{"formula": "TiNb2Ge2", "sg": "Cmmm", "xc": "DFT-r2SCAN", "total magnetic moment per atom [Bohr magnetons per atom]": 0.00}
{"formula": "potassium hydride (KH)", "sg": "P63/mmc", "xc": "r2SCAN+rVV10", "total magnetic moment per atom [Bohr magnetons per atom]": 0.00}
{"formula": "TaTc2P", "sg": "Fm-3m", "xc": "DFT-PBE", "E_f [eV/atom]": -0.27}
{"formula": "SrCu2Sb2", "sg": "P4/nmm", "xc": "DFT-r2SCAN", "bandwidth of hyperbolic dispersion [eV]": 0.53, "metric chroma (C*)": 11, "CIE 1976 lightness (L*)": 69, "a*": -3, "colour coordinate b*": -10, "minimum plasma frequency over polarization directions [eV]": 2.50}
{"formula": "PdSe2Br6", "sg": "P-1", "xc": "r2SCAN+rVV10", "main component Vzz of the bromine EFG tensor [10²¹ V/m²]": 79.71, "Br quadrupolar asymmetry parameter ηQ": 0.09, "⁷⁹Br NQR frequency [MHz]": 297.91, "⁷⁹Br quadrupolar coupling constant CQ [MHz]": 594.96}
{"formula": "Rh2BeGe", "sg": "Fm-3m", "xc": "PBEsol, harmonic", "minimum PBEsol ω_opt at Γ (< 0 if imaginary) [cm^-1]": 184, "highest Γ-point phonon frequency without LO-TO splitting (PBEsol) [cm^-1]": 316, "minimum phonon wavenumber over wave vectors that double the unit cell (DFT-PBEsol, negative when imaginary) [cm^-1]": 96, "GGA-PBEsol frequency of the leading phonon instability (negative, 0 if absent) [cm^-1]": 0, "maximum lattice vibrational frequency at the PBEsol level [cm^-1]": 381, "average phonon frequency (PBEsol) [cm^-1]": 209}
{"formula": "CaNbB4", "sg": "P6/mmm", "xc": "phonons alone in r2SCAN, at 300 K", "r2SCAN electron mean free path at room temperature [nm]": 7.4}
{"formula": "tungsten sulfide selenide (WSeS)", "sg": "P-6m2", "xc": "the Wannier-Mott model (on r2SCAN's masses and permittivity)", "Wannier exciton Bohr radius aX [Å]": 17.3, "excitonic binding energy EB from the Mott–Wannier model [eV]": 0.039}